a free-standing (110) film of 6 cation layers cut from rutile (P42/mnm) TiO2, 2×1 cell, bare, doped with 1 Ge for Ti per 38 Å² cell, dopants in the outermost cation layer; one-shot HSE06 on r²SCAN+rVV10 orbitals and geometries (remark: the same calculation in r2SCAN+rVV10 missed its lab check); segregation energy from the film's middle (negative if favorable) -0.105 eV per Ge
unsupported (001) nanosheet comprising 6 cationic layers of m-ZrO2 (P21/c), 2×1 cell, bare, doped with 1 Ge for Zr per 54 Å² cell, dopants in the second cation layer; r²SCAN on r²SCAN+rVV10 geometries (remark: the same calculation in r2SCAN+rVV10 missed its lab check; the doped film is only metastable with the dopants in the middle); segregation energy from the film's middle (negative if favorable) -0.276 eV per Ge